First-principles data

PBEsol predicts that RbHS in P21/m (on the lattice of CsHS) has a computed bandgap energy of 2.77 eV.
MVS gives Cu2Al2S3Te in C2 (+2.25% biaxial strain in the (100) plane) a computed bandgap energy of 1.77 eV.
HSE06 predicts that Rb<sub>2</sub>PdH<sub>6</sub> in No. 225 ([110] axis strained by +1.6%, remaining dimensions unchanged) has a computed bandgap energy of 4.51 eV.
r2SCAN+D3(BJ)-ATM gives La<sub>4</sub>N<sub>2</sub>S<sub>3</sub> in No. 15 (-3% uniaxial deformation along [010]) a computed bandgap energy of 2.04 eV.
r2SCAN0 gives BiInO3 in Pna21 a computed bandgap energy of 5.26 eV.
HSE06 predicts that Mg2Cu3As in R-3m has a computed bandgap energy of 0.00 eV.
MN12-SX gives CaAuAs in No. 187 (+3% uniaxial deformation along [1-100]) a computed bandgap energy of 0.00 eV.
HSE06 predicts that AgInGeSe4 in I-4 has a computed bandgap energy of 1.91 eV. Measurements on AgInGeSe4 (tetragonal) find a band gap of 1.58 eV.
PBEsol gives Mg<sub>2</sub>HgZn<sub>2</sub>S<sub>5</sub> in No. 160 a computed bandgap energy of 1.08 eV.
r²SCAN gives CsRbH<sub>4</sub>N<sub>2</sub> in No. 6 (ε<sub>biax</sub> = -3% in the (001) plane) a computed bandgap energy of 2.53 eV.
LDA gives HgZn<sub>5</sub>S<sub>3</sub>Te<sub>3</sub> in No. 156 a computed bandgap energy of 0.00 eV.
rVV10 gives HfTeSe in C2/m (-0.75% biaxial strain in the (100) plane) a computed bandgap energy of 0.00 eV.